Calculated properties

Zn2FePd3 in #123 by PBEsol => ΔEf -0.38 eV/atom
W3IrPt2 in P4/mmm by PBEsol => ΔEf -0.23 eV/atom
ordered MoSe1.5Te0.5 in #187 by PBEsol (remark: doubtful: it includes the strain energy of another functional's geometry) => ΔEf -0.51 eV/atom
stannite ZnAg2SiS4 by PET-OMAD-S (machine-learned potential) => ΔEf -0.49 eV/atom